OH-terminated α-cristobalite SiO2(101) with 4.9 single Si-OH groups per nm², band of the antisymmetric C-H stretch of CH3 bonded to N (the higher in wavenumber of 2 such; 6 modes per cell) at the reacting site after the step La-O-H* + Hf(NMe2)4 → La-O-Hf(NMe2)3* + HNMe2 (earlier: LaCp3 binds at O-H and loses Cp as CpH, then H2O replaces the grafted group's Cp with OH, releasing CpH (twice)), in-plane cell area of 1.6 nm² / r²SCAN+rVV10 (remark: not checked against measurements; other bonds also changed, which the equation doesn't show; the product may have lower forms) / IR intensity per cell from the dynamic dipole normal to the surface 19 km/mol